Simulation summary

Compound	System	Functional	Wiberg bond index of the Si–C bond to the leaving group	Intrinsic atomic orbital partial charge on the central silicon atom [e]	IAO atomic charge on the departing C atom [e]	Si-F Wiberg bond order (forming bond)
first transition state in the aqueous cleavage of the Si-C bond of Si(OH)3-C6H5 (a cluster model of a low-k film, as made or after a plasma) by F⁻	3 further explicit waters, etchant at 1 mol/L, associative path; at this point: Si-F forms	ωB97M-V/SMD//B3LYP-D4	0.73	1.81	-0.43	0.19